{"compound": "Mg2InN", "space_group": "P63/mmc, hexagonal", "method": "DFT-r2SCAN", "volume [Å³ per atom]": 16.9}
{"compound": "Ag2AlO2", "space_group": "R-3m, rhombohedral", "method": "DFT-r2SCAN", "volume [Å³ per atom]": 11.7}
{"compound": "YHf2N2(01-18)", "space_group": "R-3m, rhombohedral", "method": "DFT-r2SCAN", "surface energy [J/m²]": 1.82}
{"compound": "orthorhombic CuNb2O6", "expt.": "CuNb2O6 (phase not stated): density = 5.6 g/cm³", "method": "DFT-r2SCAN", "density [g/cm³]": 5.62, "energy above competing phases [meV/atom]": 6, "cohesive energy [eV/atom]": 6.17}
{"compound": "Mg11ZnSe12", "space_group": "P3m1", "method": "derived from HSE06, and from the study of doping limits (r2SCAN+rVV10, against HSE06's band edges)", "span between the two doping limits [eV]": 1.46}
{"compound": "BaScS2", "space_group": "R-3m, rhombohedral", "method": "DFT-r2SCAN", "energy of formation [eV per atom]": -2.17}
{"compound": "Na2SeS4", "space_group": "P21212, orthorhombic", "method": "rev-vdW-DF2", "calculated band gap [eV]": 1.60}
{"compound": "LiB6N4", "space_group": "P-3, trigonal", "method": "DFT-r2SCAN", "density [g/cm³]": 1.89, "cohesive energy [eV/atom]": 6.15, "states at Fermi level [per eV per atom]": 0.077}